At the HSE06 on r²SCAN+rVV10 geometries level, Sr/W co-doped tetragonal Hf0.5Zr0.5O2 (P42/nmc) with 3.12% Sr and 3.12% W on the cation sites (stress-free, one quasi-random Hf15Zr15SrWO64 cell) (remark: not checked against measurements) shows a calculated band gap (counting any defect levels) of 4.32 eV.